Computed values

At the r2SCAN and r2SCAN+rVV10 level, AgInSnSe₄ (space group I-4, No. 82) (remark: signs depend on the cell's orientation) shows a Pockels coefficient (r41) of -6.00 pm/V, a Pockels coefficient (r63) of -5.20 pm/V, a Pockels coefficient (r51) of 3.08 pm/V and a Pockels coefficient (r13) of 2.48 pm/V.